Calculated properties

With r2SCAN+rVV10, we obtain for one O atom on free-standing graphene with a divacancy whose 4 rim atoms each carry one H (remark: not checked against measurements) a further energy gain over its best ordinary site (at a site where it displaces an atom of the sheet, at coarser settings) of 1.47 eV.